DFT results

[r2SCAN+rVV10] NaSe2 (sodium selenide) (#122): modulus of elasticity in shear = 9.7 GPa, tensile modulus = 25.5 GPa, Poisson's ratio (μ) = 0.32, density = 3.89 g/cm³, bulk modulus under hydrostatic loading = 23.0 GPa, universal anisotropic index = 0.10
[r²SCAN] intermetallic Y4Ru3Zn (#123): modulus of elasticity in shear = 47.9 GPa, tensile modulus = 125 GPa, Poisson's ratio (μ) = 0.30, density = 7.45 g/cm³, bulk modulus under hydrostatic loading = 104 GPa, universal anisotropic index = 0.10